{"formula": "amorphous In-Ga-O with In:Ga = 1:5", "case": "O atom (bonded to 1 In and 2 Ga; 3.45 Å from the defect) at interstitial H (charge +1; as a hydroxyl; nearest metals Ga at 2.4 Å, Ga at 2.6 Å, Ga at 2.9 Å, Ga at 2.9 Å and In at 3.1 Å)", "xc": "HSE06 on r2SCAN geometries", "remark": "such values missed their lab check; a learned potential made the glass; includes a lasting rearrangement of the glass", "C_Q(¹⁷O) [MHz]": 5.89}
{"formula": "amorphous InGaZnO_x (In/Ga/Zn molar ratio 3/1/1)", "case": "O atom (bonded to 3 In and 1 Zn at 2.07 to 2.22 Å), defect-free, quenched sample 5", "xc": "DFT-r2SCAN", "remark": "such values missed their lab check; a learned potential made the glass", "C_Q(¹⁷O) [MHz]": 0.84, "asymmetry parameter η of the electric field gradient tensor": 0.11}
{"formula": "amorphous InGaZnO_x (In/Ga/Zn molar ratio 5/1/6)", "case": "O atom (bonded to 2 Ga and 1 Zn; 3.28 Å from the defect) at interstitial H (charge -1; as H on metal; nearest metals In at 1.9 Å, In at 2.1 Å, Zn at 2.7 Å, Zn at 2.9 Å and In at 3.1 Å)", "xc": "LAK on r2SCAN geometries", "remark": "such values missed their lab check; a learned potential made the glass; usually not the lowest form at this charge", "C_Q(¹⁷O) [MHz]": 4.98}
{"formula": "amorphous In-Zn-O with In:Zn = 2:1", "case": "O atom (bonded to 3 In and 1 Zn; 3.29 Å from the defect) at an O vacancy with one H 2.8 Å away (charge -1; as H on metal; the missing O was bonded to 3 In; the metals nearest to the vacant site are In at 1.4 Å, Zn at 2.0 Å, Zn at 2.4 Å, In at 2.5 Å and Zn at 3.2 Å)", "xc": "HSE06 on r2SCAN geometries", "remark": "such values missed their lab check; a learned potential made the glass; the structure isn't a minimum in HSE06; it may ionize in a larger cell; metals trap two of the electrons, and in HSE06 such forms are almost never as stable as charge +1", "C_Q(¹⁷O) [MHz]": -2.62}
{"formula": "amorphous InGaZnO_x (In/Ga/Zn molar ratio 2/1/2)", "case": "O atom (bonded to 1 In, 1 Ga and 1 Zn; 2.54 Å from the defect) at interstitial H (charge +1; as a hydroxyl; nearest metals Zn at 2.5 Å, Zn at 2.5 Å, Ga at 2.5 Å, In at 2.7 Å and In at 3.2 Å)", "xc": "HSE06 on r2SCAN geometries", "remark": "such values missed their lab check; a learned potential made the glass", "C_Q(¹⁷O) [MHz]": 6.54}
{"formula": "amorphous In-Zn-O with In:Zn = 1:3", "case": "O atom (bonded to 3 In at 2.08 to 2.13 Å), defect-free, quenched sample 5", "xc": "DFT-r2SCAN", "remark": "such values missed their lab check; a learned potential made the glass", "C_Q(¹⁷O) [MHz]": 4.33, "asymmetry parameter η of the electric field gradient tensor": 0.21}
{"formula": "amorphous InGaZnO_x (In/Ga/Zn molar ratio 2/1/3)", "case": "O atom (bonded to 4 Zn; 3.24 Å from the defect) at interstitial H (charge -1; as H on metal; nearest metals Zn at 1.6 Å, In at 1.9 Å, In at 3.1 Å, In at 3.3 Å and Zn at 3.5 Å)", "xc": "LAK on r2SCAN geometries", "remark": "such values missed their lab check; a learned potential made the glass; usually not the lowest form at this charge", "C_Q(¹⁷O) [MHz]": -0.99}
{"formula": "amorphous InGaZnO_x (In/Ga/Zn molar ratio 3/2/1)", "case": "O atom (bonded to 3 In and 1 Ga; 3.51 Å from the defect) at interstitial H (charge +1; as a hydroxyl; nearest metals Zn at 2.4 Å, Ga at 2.5 Å, Zn at 2.5 Å, In at 2.9 Å and In at 3.1 Å)", "xc": "DFT-r2SCAN", "remark": "such values missed their lab check; a learned potential made the glass; the sign means little, as η is near 1", "C_Q(¹⁷O) [MHz]": 1.53, "asymmetry parameter η of the electric field gradient tensor": 1}
{"formula": "amorphous Ga-Zn-O with Ga:Zn = 1:2", "case": "O atom (bonded to 1 Ga and 2 Zn; 3.73 Å from the defect) at an O vacancy (charge +2; the missing O was bonded to 1 Ga and 2 Zn; nearest metals Ga at 1.9 Å, Zn at 2.6 Å, Zn at 3.0 Å, Ga at 3.0 Å and Zn at 3.6 Å)", "xc": "DFT-r2SCAN", "remark": "such values missed their lab check; a learned potential made the glass", "C_Q(¹⁷O) [MHz]": 5.18, "asymmetry parameter η of the electric field gradient tensor": 0.80}
{"formula": "amorphous InGaZnO_x (In/Ga/Zn molar ratio 10/1/1)", "case": "O atom (bonded to 2 In and 2 Zn; 3.84 Å from the defect) at interstitial H (charge -1; as a hydroxyl; nearest metals In at 2.7 Å, In at 2.8 Å, Zn at 2.9 Å, In at 3.2 Å and In at 3.3 Å)", "xc": "LAK on r2SCAN geometries", "remark": "such values missed their lab check; a learned potential made the glass; it may ionize in a larger cell; metals trap two of the electrons, and in HSE06 such forms are almost never as stable as charge +1", "C_Q(¹⁷O) [MHz]": -2.15}
{"formula": "amorphous Ga-Zn-O with Ga:Zn = 1:1", "case": "O atom (bonded to 2 Ga and 2 Zn; 3.11 Å from the defect) at interstitial H (charge -1; as H on metal; nearest metals Zn at 1.7 Å, Zn at 1.7 Å, Ga at 3.1 Å, Ga at 3.2 Å and Ga at 3.4 Å)", "xc": "LAK on r2SCAN geometries", "remark": "such values missed their lab check; a learned potential made the glass; usually not the lowest form at this charge", "C_Q(¹⁷O) [MHz]": 3.34}
{"formula": "amorphous Ga-Zn-O with Ga:Zn = 1:5", "case": "O atom (bonded to 4 Zn; 2.93 Å from the defect) at interstitial H (charge -1; as a hydroxyl; nearest metals Zn at 2.3 Å, Zn at 2.3 Å, Ga at 2.4 Å, Zn at 2.4 Å and Zn at 2.6 Å)", "xc": "HSE06 on r2SCAN geometries", "remark": "such values missed their lab check; a learned potential made the glass; it may ionize in a larger cell; metals trap two of the electrons, and in HSE06 such forms are almost never as stable as charge +1", "C_Q(¹⁷O) [MHz]": 1.76}
{"formula": "amorphous InGaZnO_x (In/Ga/Zn molar ratio 1/3/6)", "case": "O atom (bonded to 2 In and 2 Zn; 2.93 Å from the defect) at an O vacancy (charge +2; the missing O was bonded to 3 In and 1 Zn; nearest metals Zn at 2.4 Å, In at 2.4 Å, In at 2.5 Å, In at 2.7 Å and In at 2.9 Å)", "xc": "DFT-r2SCAN", "remark": "such values missed their lab check; a learned potential made the glass; includes a lasting rearrangement of the glass; the sign means little, as η is near 1", "C_Q(¹⁷O) [MHz]": -4.30, "asymmetry parameter η of the electric field gradient tensor": 0.94}
{"formula": "amorphous InGaZnO_x (In/Ga/Zn molar ratio 1/4/1)", "case": "O atom (bonded to 3 Ga; 3.33 Å from the defect) at an O vacancy (charge 0; the missing O was bonded to 1 In, 1 Ga and 1 Zn; nearest metals In at 2.3 Å, Zn at 2.3 Å, Ga at 2.6 Å, Ga at 2.6 Å and Zn at 3.2 Å)", "xc": "DFT-r2SCAN", "remark": "such values missed their lab check; a learned potential made the glass; it may ionize in a larger cell; includes a lasting rearrangement of the glass", "C_Q(¹⁷O) [MHz]": 3.61, "asymmetry parameter η of the electric field gradient tensor": 0.73}
{"formula": "amorphous In-Ga oxide (In:Ga = 3:1)", "case": "O atom (bonded to 2 In and 1 Ga at 1.83 to 2.17 Å), defect-free, quenched sample 6", "xc": "DFT-r2SCAN", "remark": "such values missed their lab check; a learned potential made the glass", "C_Q(¹⁷O) [MHz]": 4.98, "asymmetry parameter η of the electric field gradient tensor": 0.54}
{"formula": "amorphous InGaZnO_x (In/Ga/Zn molar ratio 3/1/2)", "case": "O atom (neighbours In at 2.05 Å (which has 5 O), In at 2.09 Å (6 O), In at 2.13 Å (6 O); 2.41 Å from the defect) at interstitial H (charge -1; as H on metal; nearest metals Zn at 1.7 Å, In at 1.9 Å, In at 2.2 Å, In at 2.8 Å and In at 3.2 Å)", "xc": "LAK on r2SCAN geometries", "remark": "such values missed their lab check; a learned potential made the glass; usually not the lowest form at this charge", "C_Q(¹⁷O) [MHz]": 2.67, "asymmetry parameter η of the electric field gradient tensor": 0.48}
{"formula": "amorphous-phase Ga2O3", "case": "O atom (bonded to 3 Ga; 2.67 Å from the defect) at an O vacancy with one H 3.0 Å away (charge -1; as H on metal; the missing O was bonded to 3 Ga; the metals nearest to the vacant site are Ga at 1.5 Å, Ga at 1.8 Å, Ga at 2.3 Å, Ga at 3.2 Å and Ga at 3.5 Å)", "xc": "DFT-r2SCAN", "remark": "such values missed their lab check; a learned potential made the glass; metals trap two of the electrons", "C_Q(¹⁷O) [MHz]": 6.60, "asymmetry parameter η of the electric field gradient tensor": 0.39}
{"formula": "amorphous In-Zn-O with In:Zn = 1:1", "case": "O atom (neighbours In at 2.07 Å (which has 4 O), In at 2.08 Å (5 O), In at 2.14 Å (6 O), In at 2.43 Å (6 O); 2.52 Å from the defect) at an O vacancy holding two H (charge 0; as two H on metals; the missing O was bonded to 2 In and 2 Zn; nearest metals Zn at 2.0 Å, In at 2.1 Å, Zn at 2.5 Å, In at 2.7 Å and In at 3.4 Å)", "xc": "LAK on r2SCAN geometries", "remark": "such values missed their lab check; a learned potential made the glass; the structure isn't a minimum in HSE06; the sign means little, as η is near 1", "C_Q(¹⁷O) [MHz]": -1.68, "asymmetry parameter η of the electric field gradient tensor": 0.93}
{"formula": "amorphous In2O3", "case": "O atom (bonded to 4 In; 2.75 Å from the defect) at an O vacancy holding one H (charge +1; as H on metal; the missing O was bonded to 3 In; nearest metals In at 2.1 Å, In at 2.2 Å, In at 2.3 Å, In at 3.1 Å and In at 3.2 Å)", "xc": "DFT-r2SCAN", "remark": "such values missed their lab check; a learned potential made the glass", "C_Q(¹⁷O) [MHz]": -2.29, "asymmetry parameter η of the electric field gradient tensor": 0.50}
{"formula": "amorphous Ga-Zn-O with Ga:Zn = 5:1", "case": "O atom (bonded to 3 Ga and 1 Zn; 2.72 Å from the defect) at an O vacancy holding one H (charge -1; as H on metal; the missing O was bonded to 3 Ga; nearest metals Ga at 1.6 Å, Ga at 1.7 Å, Ga at 2.2 Å, Ga at 3.2 Å and Ga at 3.3 Å)", "xc": "HSE06 on r2SCAN geometries", "remark": "such values missed their lab check; a learned potential made the glass; metals trap two of the electrons", "C_Q(¹⁷O) [MHz]": 3.64}
{"formula": "amorphous InGaZnO_x (In/Ga/Zn molar ratio 4/1/1)", "case": "O atom (bonded to 3 In and 1 Ga; 3.10 Å from the defect) at an O vacancy holding one H (charge +1; as H on metal; the missing O was bonded to 3 In and 1 Zn; nearest metals In at 2.2 Å, In at 2.3 Å, Zn at 2.5 Å, In at 2.6 Å and Ga at 3.3 Å)", "xc": "DFT-r2SCAN", "remark": "such values missed their lab check; a learned potential made the glass", "C_Q(¹⁷O) [MHz]": 3.13, "asymmetry parameter η of the electric field gradient tensor": 0.32}
{"formula": "amorphous Ga-Zn-O with Ga:Zn = 2:1", "case": "O atom (bonded to 3 Ga at 1.85 to 2.08 Å), defect-free, quenched sample 3", "xc": "HSE06 on r2SCAN geometries", "remark": "such values missed their lab check; a learned potential made the glass", "C_Q(¹⁷O) [MHz]": 5.72}
{"formula": "amorphous InGaZnO_x (In/Ga/Zn molar ratio 2/3/1)", "case": "O atom (bonded to 3 In and 1 Zn; 3.36 Å from the defect) at interstitial H (charge +1; as a hydroxyl; nearest metals Zn at 2.5 Å, Ga at 2.6 Å, In at 2.6 Å, In at 2.7 Å and In at 2.7 Å)", "xc": "DFT-r2SCAN", "remark": "such values missed their lab check; a learned potential made the glass", "C_Q(¹⁷O) [MHz]": -2.52, "asymmetry parameter η of the electric field gradient tensor": 0.39}
{"formula": "amorphous In-Zn-O with In:Zn = 5:1", "case": "O atom (bonded to 3 In and 1 Zn at 2.00 to 2.27 Å), defect-free, quenched sample 4", "xc": "DFT-r2SCAN", "remark": "such values missed their lab check; a learned potential made the glass", "C_Q(¹⁷O) [MHz]": 3.39, "asymmetry parameter η of the electric field gradient tensor": 0.86}
{"formula": "amorphous In-Zn oxide (In:Zn = 1:5)", "case": "O atom (bonded to 1 In and 3 Zn; 3.47 Å from the defect) at an O vacancy (charge +2; the missing O was bonded to 3 In and 1 Zn; nearest metals In at 2.3 Å, In at 2.4 Å, In at 2.7 Å, Zn at 2.8 Å and Zn at 3.2 Å)", "xc": "DFT-r2SCAN", "remark": "such values missed their lab check; a learned potential made the glass", "C_Q(¹⁷O) [MHz]": -2.73, "asymmetry parameter η of the electric field gradient tensor": 0.41}
{"formula": "amorphous In-Ga-O with In:Ga = 2:1", "case": "O atom (bonded to 4 In; 3.12 Å from the defect) at interstitial H (charge +1; as a hydroxyl; nearest metals In at 2.6 Å, In at 2.6 Å, In at 2.8 Å, Ga at 2.8 Å and Ga at 3.0 Å)", "xc": "HSE06 on r2SCAN geometries", "remark": "such values missed their lab check; a learned potential made the glass", "C_Q(¹⁷O) [MHz]": -2.23}
{"formula": "amorphous In-Ga-O with In:Ga = 1:1", "case": "O atom (bonded to 1 In and 3 Ga; 3.38 Å from the defect) at an O vacancy holding two H (charge 0; as two H on metals; the missing O was bonded to 3 In and 1 Ga; nearest metals In at 1.9 Å, In at 2.1 Å, Ga at 2.4 Å, In at 2.5 Å and In at 3.9 Å)", "xc": "DFT-r2SCAN", "remark": "such values missed their lab check; a learned potential made the glass", "C_Q(¹⁷O) [MHz]": 3.47, "asymmetry parameter η of the electric field gradient tensor": 0.39}
{"formula": "amorphous In-Ga-O with In:Ga = 1:2", "case": "O atom (bonded to 3 Ga; 3.77 Å from the defect) at an O vacancy holding one H (charge -1; as H on metal; the missing O was bonded to 2 In and 1 Ga; nearest metals In at 1.9 Å, In at 1.9 Å, Ga at 1.9 Å, In at 3.3 Å and Ga at 3.5 Å)", "xc": "LAK on r2SCAN geometries", "remark": "such values missed their lab check; a learned potential made the glass; metals trap two of the electrons, and in HSE06 such forms are almost never as stable as charge +1", "C_Q(¹⁷O) [MHz]": 5.49}
{"formula": "amorphous InGaZnO_x (In/Ga/Zn molar ratio 1/2/1)", "case": "O atom (bonded to 1 In, 1 Ga and 2 Zn at 1.92 to 2.15 Å), defect-free, quenched sample 6", "xc": "HSE06 on r2SCAN geometries", "remark": "such values missed their lab check; a learned potential made the glass; the sign means little, as η is near 1", "C_Q(¹⁷O) [MHz]": 2.99}
{"formula": "amorphous InGaZnO_x (In/Ga/Zn molar ratio 1/1/4)", "case": "O atom (bonded to 2 In and 2 Zn; 3.60 Å from the defect) at interstitial H (charge -1; as H on metal; nearest metals Zn at 1.9 Å, In at 1.9 Å, Zn at 2.2 Å, Zn at 2.5 Å and Zn at 3.2 Å)", "xc": "LAK on r2SCAN geometries", "remark": "such values missed their lab check; a learned potential made the glass; usually not the lowest form at this charge; includes a lasting rearrangement of the glass", "C_Q(¹⁷O) [MHz]": -3.15}